Computed values

| crystal | case | method | isotropic ¹³C hyperfine coupling a [MHz] | axial ¹³C hyperfine coupling b (A∥ = a + 2b) [MHz] | net spin on the atom (in its Voronoi cell) [electrons] | net s spin on the atom (in its PAW sphere) [electrons] | net p spin on the atom (in its PAW sphere) [electrons] |
|---|---|---|---|---|---|---|---|
| diamond (carbon) | gold on a lattice site (AuC), charge -2, spin 1/2, about Cs symmetry, nucleus: C with 4 C at 1.52 to 1.55 Å, 2.32 Å from the atom with the most spin | HSE | 28.9 | 2.65 | 0.023 | 0.004 | 0.013 |